Within HSE06+SOC, holes in CaAgP3O9 [P-1] (remark: The holes are so heavy that they may hop rather than move in bands, which the calculation assumes) is found to have a peak thermoelectric power factor per relaxation time at room temperature of 5.1 ×10¹⁰ W/(m K² s), a peak thermoelectric power factor per relaxation time at 600 K of 4.8 ×10¹⁰ W/(m K² s) and a peak thermoelectric power factor per relaxation time at 900 K of 4.1 ×10¹⁰ W/(m K² s).